Computed values

Compound; Space group; Case; Theory; Remark; Result
BiGaO3; R3c; -; DD-r2SCANH with spin-orbit coupling; -; computed bandgap energy 4.4 eV
ScNi3Ga2(10-14) surface; P6_3/mmc; -; r2SCAN; on (10−14), with the saddle 0.36 eV below the gas; r²SCAN barrier height Eb for dissociative chemisorption of gaseous NH3 0.00 eV
Ca2Ir2Ga; C2/c; -; r2SCAN+rVV10; -; "shear modulus 37 GPa; Young's modulus E 97 GPa"
PdSi15B8P8(221) surface; C2; -; r2SCAN; -; surface energy γ 1.5 J/m2
wurtzite-stannite Ag2HgSnS4; -; -; r2SCAN+rVV10; -; net spin moment 0.0 μB per atom
Cu2CoO4; Fd-3m; -; r2SCAN+U; -; "shear modulus 65 GPa; Young's modulus E 175 GPa"
YAl2N3; Cmc2_1; interstitial Li atom (Li_i); the study of a defect (r2SCAN, against HSE06's band edges); -; "defect formation energy (DFE) with EF at the center of the band gap, under defect-favoring growth conditions 0.37 eV; interstitial formation energy at mid-gap (elemental reference) 0.37 eV"
Co8Ni; I4/mmm; -; r2SCAN; -; lowest E_f (antisite pair) 0.03 eV
HfZr5N3; C2/m; -; r2SCAN; -; "crystal density 7.68 g cm⁻³; energy relative to the most stable decomposition products 11 meV/atom; energy of cohesion 6.83 eV/atom; density of states at the Fermi level 0.42 per eV per atom"
SiP2O7; P6_3/m; -; r2SCAN+rVV10; -; formation energy -2.5 eV/atom
Ti5Ru6Al; Immm; -; r2SCAN; -; net spin moment 0.0 μB per atom
La5Ga2Sb2; Cmce; -; r2SCAN; -; "highest magnetic moment on any atom 0.17 μB; net magnetization 0.04 T; spin polarization ratio at the Fermi energy (absolute value) 67 %"